PBEsol on r2SCAN+rVV10 geometries gives a free-standing (112) film of 8 cation layers cut from tetragonal (P42/nmc) HfO2 (indexed on a 3.6 × 3.6 × 5.2 Å cell, with 1 × (O replaced by 2 F) on each face per 36 Å² cell) (remark: not checked against measurements) a ΔE_bulk of the parent phase relative to the m-phase (P21/c) of 134.8 meV per cation.
r2SCAN-D4/SMD//B3LYP-D4 predicts that the reaction of H2O2 with Sc(OH)2(H2O)–OSc(OH)2(H2O) (model compound for Sc2O3) in water that cleaves the Sc–O linkage but not the reagent's O–O bond (microsolvated by 3 additional H2O, etchant at 1 M, associative route (new group binds the metal first), not the lowest identified) (remark: this method missed its lab check; the metal has fewer neighbors than in many solids, so may react far more easily than its film; the metal may hold too few waters; ωB97M-V's barriers on metals are below measured ones; forms with a further bridge, which can be much lower, were left out) has a Gibbs energy of activation at 25 °C taken as the largest increase from the reactants or any preceding minimum of 60.0 kJ/mol.
PBEsol on r2SCAN+rVV10 geometries predicts that ferroelectric t-BaTiO3(001) (P4mm) between (001)-oriented silver plates with no voltage across them (16 cation planes thick, ending in TiO2 below and BaO above, fcc Ag strained to fit the film, abrupt single-domain model, polarized toward the top interface) (remark: not checked against measurements; carriers spilled into the film in r2SCAN+rVV10, so barriers and fields reflect a pinned band edge, not the interface) has a normal component of the electric field within the film (negative if directed against the polarisation) of 0.0 MV/cm.
r2SCAN+rVV10 gives the reaction O-H* + Ru(EtCp)2 → O-Ru(EtCp)* + EtCpH (Ru(EtCp)2 = bis(ethylcyclopentadienyl)ruthenium) at a full inhibitor layer of acetylacetone (enol) (bound by Hacac + OH* → C5H7O2* + H2O; 3.6 per nm²), less one molecule per cell, on amorphous Al2O3 with 7.2 OH per nm² (1.11 nm² cell) (remark: not checked against measurements; one patch of a glass that a learned potential made; the slab has a lower form) a ΔE, separated reactants → adsorbed products of 1.79 eV.
ωB97M-V//r2SCAN+rVV10 gives the reaction Ge2H6 → GeH2(GeH3)* + H* (opening one of the surface's Si-Si bonds) on silicon (100) surface, 2×1 dimer reconstruction, with one hydrogen atom on each dimer atom (simulation cell cross-section 1.18 nm²) (remark: not checked against measurements) a ΔE, separated reactants → adsorbed products of -0.61 eV.
DLPNO-CCSD(T)/CBS//B3LYP-D4 plus ωB97M-V/SMD solvation predicts that aqueous-phase Si–Cl scission of SiH3-Cl by the OH⁻ ion (direct mechanism with no adduct intermediate, 3 additional explicit waters, etchant concentration 1 mol/L) (remark: this method missed its lab check) has a complexation free energy at 25 °C (reactant complex minus separated reactants) of 33.9 kJ/mol and a Gibbs energy ΔG of the post-reactive complex relative to the reactants at infinite separation (25 °C) of -91.9 kJ/mol.
rev-vdW-DF2 predicts that the reaction W(CH3)Br* → W(CH3)* + Br* on W(110) (remark: this method missed its lab check) has an activation energy from the adsorbed reactant of 0.47 eV.
PBEsol + Landauer transport predicts that Sn at the (11-21)[1-100] symmetric tilt boundary in hexagonal close-packed Ru (substitutional (Ru replaced), solute loading 2.39 atoms per nm²) (remark: the same calculation in r2SCAN missed its lab check on pure metals' clean boundaries; may not be converged) has a solute-induced increase in specific grain boundary resistance of 0.162 fΩ m², an areal resistance of 0.559 fΩ m², a mean electron reflection probability of 46.6 % and a ballistic Landauer conductance per unit area of 0.8330 ×10¹⁵ S/m².
rev-vdW-DF2 predicts that the dissociation of RhO(acac)* into Rh(acac)* and O* on Rh(211) (acac: acetylacetonate) (remark: this method missed its lab check) has an activation energy from the adsorbed reactant of 0.48 eV.
DD-PBE0 predicts that O interstitial in amorphous In-Ga-Zn-O (In:Ga:Zn = 3:2:1) (mean across sites, E_F at CBM, reservoir ½O2) (remark: a learned potential made the glass; not checked against measurements, and a related check on crystals missed) has a formation energy in charge state 0 of 0.89 eV and a formation energy in charge state -2 of -1.46 eV.
GGA-PBEsol gives Ag in an interstitial position in 4H-SiC (in the energetically most favorable arrangement on its migration route) (remark: a rival form or path lies close; not checked against measurements) an algebraically smallest eigenvalue of P_ij, the elastic dipole tensor, in the +1 charge state with E_F at the valence-band edge (positive if the crystal expands) of 20.7 eV, a middle of the three eigenvalues of the elastic dipole P, charge state q = +1, Fermi level pinned at the VBM, P > 0 for expansion of 28.2 eV and a largest principal value of the elastic dipole tensor in charge state +1 with the Fermi level at the VBM (positive for lattice expansion) of 28.2 eV.
HSE06 ΔSCF predicts that an N atom (bonded to 2 Si at 1.66 to 1.68 Å with an angle of 88°; 0.0 Å from the defect's centre; 1.3 Å into the amorphous Si3N4 from the interface) at an N dangling bond (backed by two Si) (charge -1; 1.3 Å into the amorphous Si3N4 from the interface) in a stack of SiO2 over Si3N4 (model #2) (remark: atoms' shifts narrowly missed their lab check; one small model of the interface) has a core-level shift (CLS) of N 1s from its mean binding energy inside the pristine (defect-free) amorphous Si3N4 of -2.21 eV.